First-principles data

When Ru3Si in P4/mmm is calculated with PBEsol+DMFT at 600 K with a fixed double counting, paramagnetic, the band gap of the paramagnetic state from DMFT is 0.0 eV, the DFT+DMFT mass enhancement factor is 1.18, the DMFT electronic specific heat coefficient per formula unit is 7.6 mJ/(mol K²), the equal-time local moment from DMFT is 1.616 μ_B and the long-time local moment from DMFT is 0.16 μ_B. When Ti2Ta2NbC5 in C2/m, #12 (double counting: fixed, bands: r2scan, kelvin: 600) is calculated with r2SCAN+DMFT at 600 K with a fixed double counting, paramagnetic, the band gap of the paramagnetic state from DMFT is 0.0 eV, the DFT+DMFT mass enhancement factor is 1.10, the DMFT electronic specific heat coefficient per formula unit is 6.8 mJ/(mol K²), the maximum persistent local moment μ_loc (one Cartesian component, paramagnetic DMFT) is 0.00 μ_B and the largest equal-time local moment ⟨m_z²⟩^(1/2) from dynamical mean-field theory (DMFT) is 1.64 μ_B.